| compound | space group | system | functional | remark | result | measured |
|---|---|---|---|---|---|---|
| monoclinic WPt$_{3}$S$_{8}$ | C2/m | - | SOGGA | - | D(E) averaged from about 0.4 eV below to about 0.4 eV above E$_{F}$ 0.261 states/eV per atom | - |
| monoclinic SnSeTe | C2/m | ε$_{biax}$ = -1% in the (100) plane | OFR2 | - | theoretical energy band gap 0.00 eV | - |
| rhombohedral LaCsSe$_{2}$ | R$\bar{3}$m | - | DFT (PBEsol) | - | reciprocal of the direction-averaged inverse hole effective mass 0.617 m₀; Voigt–Reuss–Hill shear modulus 18.82 GPa; modulus of elasticity (Hill average) 47.77 GPa; C$_{11}$ 61.83 GPa; C$_{12}$ 19.48 GPa | - |
| trigonal B$_{3}$P$_{2}$As | P3m1 | - | DFT (PBEsol) | - | V/N 12.2 Å³ per atom | - |
| orthorhombic NbCr$_{3}$C$_{4}$ | Fmm2 | - | DFT (PBEsol) | - | V/N 8.9 Å³ per atom | - |
| orthorhombic YRuIr | Imma | ε$_{biax}$ = -1.2% in the (001) plane | DFT (PBEsol) | doubtful: the average over energy may be far from the value at the Fermi level itself, and can even change the other way | D(E) averaged from about 0.2 eV below to about 0.2 eV above E$_{F}$ 0.945 states/eV per atom | - |
| tetragonal BePbSn$_{2}$As$_{4}$ | I$\bar{4}$ | - | DFT (PBEsol) | - | enthalpy of formation 0.06 eV/atom | - |
| monoclinic LaLuO$_{3}$ | P2/c | - | LDA+U+SOC | - | theoretical energy band gap 3.63 eV | LaLuO3 (perovskite, Pnma): optical gap 5.6 eV |
| monoclinic MgVF$_{6}$ | C2/m | ε$_{biax}$ = -1% in the (100) plane | hybrid DFT (HSE06) | - | magnetic moment per atom 0.12 Bohr magnetons per atom | - |
| tetragonal SrMoS$_{4}$ | I4$_{1}$/amd | - | LAK | - | theoretical energy band gap 1.31 eV | - |
| hexagonal Hf$_{2}$CSb | P6$_{3}$/mmc | - | optPBE-vdW | - | enthalpy of formation -0.78 eV/atom | - |
| monoclinic VAg | P2$_{1}$/m | - | mBEEF | doubtful | D(E) averaged from about 0.2 eV below to about 0.2 eV above E$_{F}$ 0.706 states/eV per atom; ⟨v$_{F}$⟩ 3.622 10⁵ m/s | - |
| orthorhombic GaAlTe$_{3}$ | Cmc2$_{1}$ | - | MACE-MPA-0+D3(BJ) (machine-learned potential) | - | bulk modulus 34 GPa | - |
| InPd6Te | P4/mmm | - | r²SCAN+SOC | - | D(E) averaged from about 0.2 eV below to about 0.2 eV above E$_{F}$ 0.460 states/eV per atom | - |
| BaAu2Si | P63/mmc | - | hybrid DFT (HSE06) | - | V/N 24.9 Å³ per atom | - |
| Fe3AlSiGe | P4mm | - | PET-OMat-S (machine-learned potential) | - | energy per atom referenced to the P4/mmm atomic arrangement -7.629 meV atom⁻¹ | - |
| tetragonal Mg$_{4}$CrSTe$_{4}$ | I$\bar{4}$ | - | AM05 | - | D(E) averaged from about 0.2 eV below to about 0.2 eV above E$_{F}$ 0.355 states/eV per atom; DOS spin polarization near E$_{F}$ 100 %; largest local spin magnetic moment μ$_{spin}$ 3.617 μB | - |
| monoclinic Na$_{2}$ScTiO$_{4}$ | P2/m | cell parameters taken from Na$_{2}$ScCrO$_{4}$ | PBEsol+DMFT | - | largest paramagnetic-state d-shell local moment at long times 0.881 μB; largest instantaneous d-electron local moment 1.336 μB | - |
| tetragonal Hf$_{5}$MnRh$_{4}$ | P4/mmm | - | DFT (PBEsol) | - | bulk modulus 191 GPa | - |
| tetragonal Mg$_{2}$GdAg | I4/mmm | - | PBEsol+U+SOC | - | D(E) averaged from about 0.4 eV below to about 0.4 eV above E$_{F}$ 0.473 states/eV per atom; largest local spin magnetic moment μ$_{spin}$ 7.018 μB; maximum absolute site-resolved orbital moment m$_{orb}$ 0.012 μB | - |
| orthorhombic Ta$_{3}$VCo$_{2}$ | Fmm2 | uniaxially strained by +1% along [001] | DFT (r2SCAN) | - | D(E) averaged from about 0.2 eV below to about 0.2 eV above E$_{F}$ 0.891 states/eV per atom; E$_{strained}$ − E$_{unstrained}$ 0.799 meV atom⁻¹; uniaxial tensile stress (negative in compression) 1.732 GPa | - |
| monoclinic FeCo$_{3}$Pt | P2$_{1}$/m | under 12 GPa | hybrid DFT (HSE06) | - | D(E) averaged from about 0.2 eV below to about 0.2 eV above E$_{F}$ 0.264 states/eV per atom; largest local spin magnetic moment μ$_{spin}$ 3.362 μB | - |
| tetragonal Pb$_{3}$CdSe$_{4}$ | P4/mmm | ε$_{biax}$ = -2% in the (100) plane | hybrid DFT (HSE06) | - | theoretical min. direct gap 0.575 eV | - |
| SrPdBr6 | R-3 | - | DFT (r2SCAN) | - | V/N 30.8 Å³ per atom | - |
| Ti5CoZn4 | P4/mmm | - | DFT (r2SCAN) | - | ρ 6.318 g/cc; average nearest-neighbour interatomic distance 2.663 Å; unit cell dimension a 3.059 Å; lattice parameter c 15.72 Å; first-shell ⟨d⟩ at the Ti site 2.761 Å | - |
| monoclinic LaLi$_{2}$BiS$_{4}$ | P2/m | - | vdW-DF-cx | - | theoretical energy band gap 1.77 eV | - |
| Cu | Fm-3m | +3% uniaxial strain along [001], other dimensions held | HLE17 | - | D(E) averaged from about 0.2 eV below to about 0.2 eV above E$_{F}$ 0.255 states/eV per atom; ⟨v$_{F}$⟩ 13.07 10⁵ m/s | - |
| tetragonal BaMgNi$_{5}$P$_{2}$ | P4/mmm | - | DFT (r2SCAN) | - | unit cell dimension a 3.960 Å; lattice parameter c 8.886 Å; ρ 6.163 g/cc; average nearest-neighbour interatomic distance 2.380 Å; shortest bond length from Ba to its first coordination sphere 3.423 Å; longest Ba bond length in the first coordination shell 3.460 Å | - |
| L21 TaCo$_{2}$Al | - | +2% biaxial strain parallel to (110), zero out-of-plane strain | EAM (force field) | - | E$_{strained}$ − E$_{unstrained}$ 9.254 meV atom⁻¹; average in-plane stress (tensile positive) 5.036 GPa | - |
| tetragonal MgSnO$_{3}$ | P4mm | - | PBE0 | - | theoretical energy band gap 3.54 eV | MgSnO3 (phase not stated): optical gap 3.38 eV (film, direct allowed, spray-deposited from 1:1 Mg:Sn solution, annealed at 500 C, Tauc plot) |
| SiSn | F-43m | - | GW (G0W0@r²SCAN) | - | theoretical energy band gap 1.11 eV | - |
| trigonal CsLiZrF$_{6}$ | P312 | ε$_{biax}$ = -3% in the (0001) plane | SG4 | - | reciprocal of the direction-averaged inverse hole effective mass 2.412 m₀ | - |